Calculated properties

| Formula | System | Method | Remark | d(Ru–C) at the transition state for the bond being cleaved [angstrom] | Modulus of the imaginary harmonic frequency of the transition structure on a rigid slab [1/cm] | net atomic Bader charges summed over the adsorbate in the transition state [e] | Zero-point energy correction to the forward activation energy [eV] |
|---|---|---|---|---|---|---|---|
| reaction Ru(cymene)(tmm)* → Ru(tmm)* + cymene* on Ru(0001) precovered with 10.1 H per nm² | 1.59 nm² cell, cymene: p-cymene, tmm: trimethylenemethane | rev-vdW-DF2 | the search may have missed a lower arrangement of the layer; DFT didn't follow the whole path | 2.30 | 66 | -0.24 | -0.09 |